Calculated properties

- zinc-blende GaAs (space group F-43m), F interstitial, net charge +1 e: r²SCAN (remark: rough, as an atom is too loosely held to be harmonic; its structure depends on the supercell's size) smallest eigenvalue of the on-site force-constant matrix of F 0.4 eV/Å², middle eigenvalue of the on-site force-constant matrix of F 2.0 eV/Å², F self-force constant along the stiffest principal axis 17.8 eV/Å²